one-shot HSE06 on r2SCAN+rVV10 orbitals and geometries gives a freestanding Hf0.5Zr0.5O2 membrane with (011) faces and 8 cation layers, derived from the monoclinic P21/c polymorph (alternating Hf and Zr planes, 3 O replaced by NH per 38 Å² cell on each surface) (remark: not checked against measurements) a surface energy (mean of both faces, relative to the crystal and free NH3 and H2O at 0 K) of 2.70 J/m2, an energy relative to the bulk monoclinic (P21/c) phase and free NH3 and H2O at 0 K of 793.0 meV per cation and an energy change from the bare film (per O replaced by NH, taking up NH3 and giving off H2O, negative if favorable) of 0.905 eV.
LDA on r2SCAN+rVV10 geometries predicts that a free-standing (100) film of 6 cation layers cut from polar orthorhombic (Pca21) ZrO2 (polar axis c, with 2 × (O added as a peroxide) on each face per 26 Å² cell) (remark: not checked against measurements) has a surface energy (mean of both faces, relative to the crystal and free O2 at 0 K) of 1.63 J/m2, an energy relative to the bulk monoclinic (P21/c) phase and free O2 at 0 K of 476.4 meV per cation, an energy of the crystal that it was cut from relative to the bulk monoclinic (P21/c) phase of 40.1 meV per cation, an energy change from the bare film (per O added as a peroxide, taking up O2, negative if favorable) of -0.086 eV and a magnitude of the difference between its faces' vacuum levels of 0.00 eV.
PBEsol on r2SCAN+rVV10 geometries gives a free-standing (010) film of 3 cation layers cut from monoclinic (P21/c) HfO2 (bare) (remark: not checked against measurements; it may have no barrier to the lower form; only metastable) a surface energy (mean of both faces) of 2.16 J/m2, an energy relative to the bulk monoclinic (P21/c) phase of 1186.1 meV per cation and a magnitude of the difference between its faces' vacuum levels of 0.00 eV.